Within PBE0-D3(BJ), gaseous [GaMe2(NEt2)]2 is found to have a Ga-C distance (centre to ligand) of 1.972 Å, a shortest Ga-N distance (centre to ligand) of 2.030 Å, a longest Ga-N distance (centre to ligand) of 2.040 Å, an intrinsic atomic orbital charge on the central Ga of 0.82 e, a Bader charge on the central Ga of 1.46 e and a distance between the two central atoms of 2.891 Å.